- rhombohedral NiCo [R-3m]: WC (remark: doubtful: it includes the strain energy of another functional's geometry) energy of formation 0.0 eV/atom
- cubic SnAuNi2 [F-43m]: DFT (r2SCAN) energy of formation 0.1 eV/atom